Ag₂Al₂Se₃Te (C2, No. 5), -3% isotropic strain within the (001) plane
functional: PET-OMAD-S (machine-learned potential)
mean atomic volume: 24.8 Å³ per atom